DFT results

When hydrogen interstitial migration in tetragonal Cu-Al compound CuAl$_2$ (I4/mcm) (fastest diffusion direction [001], 1 bar H$_2$, dilute limit assumed, tunneling and compound formation neglected) is calculated with r2SCAN + harmonic transition-state theory (remark: not checked against measurements; in at least one functional the barrier is too small to resolve; rough, as the barrier is comparable to kT), the log10 of the permeability in atoms/(m s) (100 °C) is 12.4, the log10 of the permeability in atoms/(m s) (400 °C) is 15.1 and the log10 of the permeability in atoms/(m s) (800 °C) is 16.4.